Simulation summary

RPBE gives rhombohedral Cu2GaSr [R-3m] (remark: not checked against measurements) a spin-summed Fermi surface area of 25.5 Å⁻², a ⟨vF⟩ of 8.03 ×10⁵ m/s and a g(EF), electronic density of states per atom at the Fermi level of 0.540 states/(eV atom). r²SCAN+SOC predicts that FeB-type HfSi (remark: not checked against measurements) has a spin-summed Fermi surface area of 7.61 Å⁻², a ⟨vF⟩ of 4.94 ×10⁵ m/s and a g(EF), electronic density of states per atom at the Fermi level of 0.172 states/(eV atom). r²SCAN+SOC gives L12 NbZn3 [Pm-3m] (remark: not checked against measurements) a spin-summed Fermi surface area of 20.4 Å⁻², a ⟨vF⟩ of 6.50 ×10⁵ m/s and a g(EF), electronic density of states per atom at the Fermi level of 0.321 states/(eV atom). LAK predicts that hexagonal Cd2Lu [P6/mmm] (remark: not checked against measurements; the lattice has imaginary phonons at 295 K in one or more functionals) has a spin-summed Fermi surface area of 28.8 Å⁻², a ⟨vF⟩ of 8.08 ×10⁵ m/s and a g(EF), electronic density of states per atom at the Fermi level of 0.583 states/(eV atom). GGA-PBEsol predicts that Heusler Pd2HfAl [Fm-3m] (remark: not checked against measurements; the lattice has imaginary phonons at 295 K in one or more functionals) has a spin-summed Fermi surface area of 28.1 Å⁻², a ⟨vF⟩ of 5.16 ×10⁵ m/s and a g(EF), electronic density of states per atom at the Fermi level of 0.575 states/(eV atom). RPBE predicts that tetragonal InRuSc2 [P4/mmm] (remark: not checked against measurements) has a spin-summed Fermi surface area of 17.0 Å⁻², a ⟨vF⟩ of 6.25 ×10⁵ m/s and a g(EF), electronic density of states per atom at the Fermi level of 0.356 states/(eV atom). HSE06 hybrid DFT gives NiAs-type BiPt (remark: not checked against measurements) a spin-summed Fermi surface area of 31.0 Å⁻², a ⟨vF⟩ of 11.8 ×10⁵ m/s and a g(EF), electronic density of states per atom at the Fermi level of 0.393 states/(eV atom). r2SCAN meta-GGA gives L12 InMg3 [Pm-3m] (remark: not checked against measurements) a spin-summed Fermi surface area of 31.7 Å⁻², a ⟨vF⟩ of 12.0 ×10⁵ m/s and a g(EF), electronic density of states per atom at the Fermi level of 0.376 states/(eV atom). LAK predicts that tetragonal Ru2Si2Y [I4/mmm] (remark: not checked against measurements) has a spin-summed Fermi surface area of 23.3 Å⁻², a ⟨vF⟩ of 6.00 ×10⁵ m/s and a g(EF), electronic density of states per atom at the Fermi level of 0.420 states/(eV atom). TASK predicts that AuIn2 [Fm-3m] (remark: not checked against measurements) has a spin-summed Fermi surface area of 27.5 Å⁻², a ⟨vF⟩ of 13.8 ×10⁵ m/s and a g(EF), electronic density of states per atom at the Fermi level of 0.309 states/(eV atom). HSE06 hybrid DFT gives cubic GaLi2Rh [F-43m] (remark: not checked against measurements) a spin-summed Fermi surface area of 32.3 Å⁻², a ⟨vF⟩ of 9.96 ×10⁵ m/s and a g(EF), electronic density of states per atom at the Fermi level of 0.272 states/(eV atom). GGA-PBEsol predicts that tetragonal SiZr2 [I4/mcm] (remark: not checked against measurements) has a spin-summed Fermi surface area of 16.9 Å⁻², a ⟨vF⟩ of 4.71 ×10⁵ m/s and a g(EF), electronic density of states per atom at the Fermi level of 0.481 states/(eV atom). RPBE gives cubic NiSc [Pm-3m] (remark: not checked against measurements) a spin-summed Fermi surface area of 41.0 Å⁻², a ⟨vF⟩ of 5.85 ×10⁵ m/s and a g(EF), electronic density of states per atom at the Fermi level of 0.720 states/(eV atom). GGA-PBEsol predicts that hexagonal B2LuRu3 [P6/mmm] (remark: not checked against measurements; the lattice has imaginary phonons at 295 K in one or more functionals) has a spin-summed Fermi surface area of 27.3 Å⁻², a ⟨vF⟩ of 4.69 ×10⁵ m/s and a g(EF), electronic density of states per atom at the Fermi level of 0.553 states/(eV atom). r2SCAN meta-GGA gives AgCd [Pm-3m] (remark: not checked against measurements; the lattice has imaginary phonons at 295 K in one or more functionals) a spin-summed Fermi surface area of 33.6 Å⁻², a ⟨vF⟩ of 16.0 ×10⁵ m/s and a g(EF), electronic density of states per atom at the Fermi level of 0.247 states/(eV atom). r2SCAN meta-GGA gives beta-BW [Cmcm] (remark: not checked against measurements) a spin-summed Fermi surface area of 42.6 Å⁻², a ⟨vF⟩ of 8.12 ×10⁵ m/s and a g(EF), electronic density of states per atom at the Fermi level of 0.380 states/(eV atom). RPBE gives hexagonal BRh [P6_3/mmc] (remark: not checked against measurements) a spin-summed Fermi surface area of 16.5 Å⁻², a ⟨vF⟩ of 8.04 ×10⁵ m/s and a g(EF), electronic density of states per atom at the Fermi level of 0.139 states/(eV atom). r²SCAN+SOC predicts that MgIn [P4/mmm] (remark: not checked against measurements) has a spin-summed Fermi surface area of 37.3 Å⁻², a ⟨vF⟩ of 15.1 ×10⁵ m/s and a g(EF), electronic density of states per atom at the Fermi level of 0.365 states/(eV atom). GGA-PBEsol gives cubic Cu4MgY [F-43m] (remark: not checked against measurements) a spin-summed Fermi surface area of 23.9 Å⁻², a ⟨vF⟩ of 5.49 ×10⁵ m/s and a g(EF), electronic density of states per atom at the Fermi level of 0.423 states/(eV atom). TASK predicts that tetragonal B2Ta3 [P4/mbm] (remark: not checked against measurements) has a spin-summed Fermi surface area of 19.8 Å⁻², a ⟨vF⟩ of 7.42 ×10⁵ m/s and a g(EF), electronic density of states per atom at the Fermi level of 0.225 states/(eV atom). HSE06 hybrid DFT predicts that NiAs-type RhTe (remark: not checked against measurements) has a spin-summed Fermi surface area of 27.1 Å⁻², a ⟨vF⟩ of 8.00 ×10⁵ m/s and a g(EF), electronic density of states per atom at the Fermi level of 0.494 states/(eV atom). GGA-PBEsol predicts that AlCTi2 MAX phase (remark: not checked against measurements) has a spin-summed Fermi surface area of 18.2 Å⁻², a ⟨vF⟩ of 4.99 ×10⁵ m/s and a g(EF), electronic density of states per atom at the Fermi level of 0.316 states/(eV atom). RPBE gives full-Heusler Ga2IrLi (remark: not checked against measurements) a spin-summed Fermi surface area of 36.8 Å⁻², a ⟨vF⟩ of 8.62 ×10⁵ m/s and a g(EF), electronic density of states per atom at the Fermi level of 0.414 states/(eV atom). GGA-PBEsol gives TaMoN [P4/nmm] (remark: not checked against measurements; the lattice has imaginary phonons at 295 K in one or more functionals) a spin-summed Fermi surface area of 24.2 Å⁻², a ⟨vF⟩ of 8.30 ×10⁵ m/s and a g(EF), electronic density of states per atom at the Fermi level of 0.235 states/(eV atom).